Computed values

Q: What does a dielectric-dependent hybrid + spin-orbit coupling give for NaNb0.5Sb0.5O3/BiAlO3 on NaNb0.5Sb0.5O3(001) (remark: this method failed a lab check: barrier for electrons)?
A: The conduction band discontinuity ΔE_c (positive if higher in the second layer) is -1.066 eV.

Task: estimate the HSE06 + spin-orbit coupling result for the junction between InAlP (75% In) and InAsP (75% P) on InP(001).
Answer: conduction band discontinuity ΔE_c (positive if higher in the second layer) -0.446 eV, valence band discontinuity ΔE_v (positive if higher in the first layer) -0.219 eV, calculated band gap E_g of the first layer 1.759 eV and calculated band gap E_g of the second layer 1.094 eV